We ran r2SCAN+D3(BJ) on a Fe dopant on a vanadium site (Fe(V)) in 1T-vanadium disulfide (space group P-3m1) (11.1% Fe) (remark: doubtful) and found that its N(E) within ~0.4 eV of E_F is 0.325 states/eV per atom, its spin polarization around the Fermi energy is 71.46 %, its M_tot per cell is 6.002 μB and its max. atomic spin moment m_s is 1.418 μB.
When a neutral Ge antisite on the Ti site (Ge(Ti)) (10-fold site) in Ge7 Ti4 Zn1 (space group I-4m2) (48-atom cell) is calculated with DFT-r2SCAN, the N(E) within ~0.4 eV of E_F is 0.399 states/eV per atom.
When a neutral vacant Y site (Va(Y)) in N3 Sc2 Y1 (space group P-3m1) (24-atom cell) is calculated with DFT-PBEsol, the N(E) within ~0.4 eV of E_F is 0.372 states/eV per atom.
We ran OFR2 on Mo substituting for Fe in Fe2B (space group I4/mcm) (1 in 16) and found that its N(E) within ~0.4 eV of E_F is 0.689 states/eV per atom, its spin polarization around the Fermi energy is -18.65 %, its M_tot per cell is 27.13 μB and its max. atomic spin moment m_s is 2.181 μB.
When SrMgIn3 (space group F222) is calculated with BLYP, the N(E) within ~0.4 eV of E_F is 0.355 states/eV per atom.
When Ca3 Rh1 Zn3 (space group P-1) is calculated with DFT-HSE06, the N(E) within ~0.4 eV of E_F is 0.495 states/eV per atom.
When a Li dopant on an Ag site (Li(Ag)) in Ag1 Au4 (space group I4/mmm) (1 in 5) is calculated with DFT-r2SCAN, the N(E) within ~0.4 eV of E_F is 0.242 states/eV per atom.
When a neutral Al antisite on the Ru site (Al(Ru)) (8-fold site) in Al4 Cu1 Ru3 (space group Pmmm) (32-atom cell) is calculated with r2SCAN+SOC, the N(E) within ~0.4 eV of E_F is 0.296 states/eV per atom.
When Al1 Co1 Hf1 Ru1 (space group F-43m) is calculated with rev-vdW-DF2, the N(E) within ~0.4 eV of E_F is 0.229 states/eV per atom.
We ran DFT-PBEsol on Sc substituting for Ta (site 1 of 2) in Ta3NbW4 (space group Pmmm) (16.7% Sc) and found that its N(E) within ~0.4 eV of E_F is 0.865 states/eV per atom.
When neutral Ar at an interstitial site (Ar(i)) in ordered Hf0.5Ti0.5I3 (space group P-31m) (24-atom cell) is calculated with r2SCAN+rVV10 (remark: doubtful: the cells may differ in a second way, such as a distortion that only some of them made, so their differences needn't come from the stated change), the N(E) within ~0.4 eV of E_F is 0.249 states/eV per atom, the spin polarization around the Fermi energy is 55.20 %, the M_tot per cell is 5.814 μB and the max. atomic spin moment m_s is 1.471 μB.
When Sb substituting for Te (site 4 of 4) in NbWMo2Te8 (space group P-6m2) (1 in 32) is calculated with DFT-HSE06 (remark: doubtful: the cells may differ in a second way, such as a distortion that only some of them made, so their differences needn't come from the stated change), the N(E) within ~0.4 eV of E_F is 0.312 states/eV per atom.
When Cd substituting for Al (site 1 of 4) in Ti5Mo3Al4N4 (space group P3m1) (8.33% Cd) is calculated with DFT-HSE06, the N(E) within ~0.4 eV of E_F is 0.426 states/eV per atom.
We ran DFT-r2SCAN on a neutral La vacancy in MgLaAu4Zn2 (space group R-3m) (32-atom cell) and found that its N(E) within ~0.4 eV of E_F is 0.386 states/eV per atom.
We ran DFT-PBEsol on a neutral vacant Ir site (Va(Ir)) in Hg1 Ir2 O6 (space group P-31m) (27-atom cell) and found that its N(E) within ~0.4 eV of E_F is 0.636 states/eV per atom and its max. atomic spin moment m_s is 0.001 μB.
We ran r2SCAN+D3(BJ)-ATM on Al2 C1 V3 (space group P4132) and found that its N(E) within ~0.4 eV of E_F is 0.485 states/eV per atom.
We ran DFT-PBEsol on an Ir dopant on a Ta site (Ir(Ta)) in anti-CdI2-type tantalum hemicarbide (1 in 18) and found that its N(E) within ~0.4 eV of E_F is 0.327 states/eV per atom.
When Ca5 S8 Y3 (space group R-3m) is calculated with HSEsol, the N(E) within ~0.4 eV of E_F is 0.231 states/eV per atom.
When an As dopant on a Si site (As(Si)) in yttrium disilicide (space group P6/mmm) (12.5% As) is calculated with DFT (LDA), the N(E) within ~0.4 eV of E_F is 0.497 states/eV per atom.
We ran DFT-HSE06 on a neutral N vacancy (next to 3 Mo and 3 W) in Ta2W2MoN5 (space group P-6m2) (40-atom cell) and found that its N(E) within ~0.4 eV of E_F is 0.254 states/eV per atom.
When C substituting for B in LaOs2B2 (space group Fddd) (1 in 12) is calculated with DFT-r2SCAN, the N(E) within ~0.4 eV of E_F is 0.360 states/eV per atom.
We ran BEEF-vdW on Pd10ZnCd (space group P4/mmm) and found that its N(E) within ~0.4 eV of E_F is 1.233 states/eV per atom.
We ran DFT-HSE06 on ordered ZrPtTe0.5SSe2.5 (space group Pm) and found that its N(E) within ~0.4 eV of E_F is 0.064 states/eV per atom.
We ran HSE03 on neutral O at an interstitial site (O(i)) in Al1 C2 Ta2 Zr1 (space group P63/mmc) (48-atom cell) (remark: doubtful: the average over energy may be far from the value at the Fermi level itself, and can even change the other way) and found that its N(E) within ~0.4 eV of E_F is 0.244 states/eV per atom.